TiN(100) with a PtAl(100) overlayer by r2SCAN+rVV10 => work of separation 1.59 J/m^2, minimum interfacial distance 2.06 Å, ΔΦ (film relative to the substrate) 1.72 eV
Pm-3n Mo3Ge(110) on Pm-3m YPd3(110) by r2SCAN+rVV10 => work of separation 4.45 J/m^2, minimum interfacial distance 2.56 Å, ΔΦ (film relative to the substrate) -0.57 eV
BaNb2O6(021) with a MgAu(111) overlayer by r2SCAN+rVV10 (remark: this method failed a lab check: work of separation) => work of separation 0.86 J/m^2
YPd3(100) with a MoN(10-10) overlayer by r2SCAN+rVV10 => work of separation 3.05 J/m^2, minimum interfacial distance 1.98 Å, ΔΦ (film relative to the substrate) -0.55 eV
Pm-3m PbTiO3(110) on Pnma Ca3SiO(100) by r2SCAN+rVV10 => work of separation 1.82 J/m^2, minimum interfacial distance 2.28 Å, dipole-induced potential shift at the interface 1.12 eV
Sn(100) on Nb-ended Nb2AlC(0001) (211 MAX structure) by r2SCAN+rVV10 => work of separation 3.38 J/m^2, contact angle (CA) 0 degrees, interface spacing 2.33 Å
KDyS2(10-14) with a WSi2(110) overlayer by r2SCAN+rVV10 (remark: this method failed a lab check: work of separation) => work of separation 1.04 J/m^2
monoclinic ZrO2(110) with a CaAl4O7(110) overlayer by r2SCAN+rVV10 => work of separation 2.49 J/m^2, minimum interfacial distance 1.72 Å, dipole-induced potential shift at the interface -0.20 eV
P-4m2 HgCdTe2(001) [zincblende (100)] on P4/nmm SrHBr(001) by r2SCAN+rVV10 => work of separation 0.17 J/m^2, minimum interfacial distance 3.41 Å, dipole-induced potential shift at the interface 0.04 eV
LiI(100) with a CoSi(100) overlayer by r2SCAN+rVV10 (remark: this method failed a lab check: work of separation) => work of separation 0.71 J/m^2
TiC(100) with an Al(100) overlayer by r2SCAN+rVV10 => work of separation 2.28 J/m^2, minimum interfacial distance 2.01 Å, ΔΦ (film relative to the substrate) -0.40 eV
SrO(100) with a TiSi2(111) [Fddd] overlayer by r2SCAN+rVV10 (remark: this method failed a lab check: work of separation) => work of separation 1.11 J/m^2